{"formula": "bare W(110) versus amorphous Si₃N₄ with 4.3 NH₂ and 4.3 NH per nm²", "case": "initial uptake of WCl5 after the inhibitor aniline (100 Pa; a full layer wherever it stays), precursor partial pressure 10 Pa", "xc": "transition-state theory on r²SCAN+rVV10 (no better than guessing on published processes)", "remark": "this method missed its lab check on sticking probabilities; first steps on ideal surfaces, not a film's selectivity; one patch of a glass that a learned potential made; the slab has a lower form; this approach missed its lab check on selectivity; uptake on W(110) may be too high", "orders of magnitude by which uptake on W(110) is faster than on Si₃N₄ at 250 °C": 0.0, "orders of magnitude by which uptake on W(110) is faster than on Si₃N₄ at 400 °C": 0.0, "orders of magnitude by which uptake on W(110) is faster than on Si₃N₄ at 550 °C": 0.0}